DFT results

[DFT-r2SCAN] CuAlMo2Se8 [P2, #3]: theoretical density = 6.178 g cm⁻³, average nearest-neighbour interatomic distance = 2.447 Å, a-axis lattice constant = 5.555 Å, lattice parameter b = 7.211 Å, lattice parameter c = 6.140 Å, conventional unit cell angle β = 92.52 °
[DFT-PBE] MnCoNiSi [F-43m]: theoretical density = 7.281 g cm⁻³, average nearest-neighbour interatomic distance = 2.459 Å, a-axis lattice constant = 5.678 Å, ⟨d_NN⟩ (Si site, 8-fold coordination) = 2.459 Å
[rev-vdW-DF2] Cd4SnSeTe4 [P4mm, #99] (remark: doubtful: the cell's symmetry or starting geometry may have kept it from a lower structure): theoretical density = 7.340 g cm⁻³, average nearest-neighbour interatomic distance = 3.181 Å, a-axis lattice constant = 3.763 Å, lattice parameter c = 18.50 Å, ⟨d_NN⟩ (Cd site, 4-fold coordination) = 3.167 Å
[DFT-r2SCAN] Cu6ZnBi [Pmm2, #25]: theoretical density = 9.802 g cm⁻³, average nearest-neighbour interatomic distance = 2.535 Å, a-axis lattice constant = 4.218 Å, lattice parameter b = 5.596 Å, lattice parameter c = 4.706 Å, ⟨d_NN⟩ (Zn site, 12-fold coordination) = 2.650 Å
[DFT-r2SCAN] α-cesium tin triiodide, under uniaxial strain of -1.6% in the [001] direction: theoretical density = 4.370 g cm⁻³, average nearest-neighbour interatomic distance = 3.356 Å, distance from iodine to the closest atom in its first coordination shell = 3.071 Å, distance from I to its farthest first-shell neighbor = 3.127 Å, average transverse strain = 0.186 %
[DFT-PBE] ZrNb3Si4 [Pm, #6]: theoretical density = 6.241 g cm⁻³, average nearest-neighbour interatomic distance = 2.537 Å, a-axis lattice constant = 5.118 Å, lattice parameter b = 3.765 Å, lattice parameter c = 6.660 Å, conventional unit cell angle β = 90.72 °
[PBE+D3(BJ)] In3B5N8 [P3m1, #156]: theoretical density = 4.628 g cm⁻³, average nearest-neighbour interatomic distance = 1.810 Å, a-axis lattice constant = 2.649 Å, lattice parameter c = 30.15 Å, mean first-shell distance at the In site = 2.292 Å
[DFT-PBE] TaVC2 [R-3m]: theoretical density = 10.40 g cm⁻³, average nearest-neighbour interatomic distance = 2.154 Å, a-axis lattice constant = 3.082 Å, lattice parameter c = 14.90 Å, ⟨d_NN⟩ (Ta site, 6-fold coordination) = 2.203 Å